[DFT (r2SCAN)] orthorhombic BeGeN2 (space group Pbam): shear modulus μ = 151 GPa, Young's modulus = 365 GPa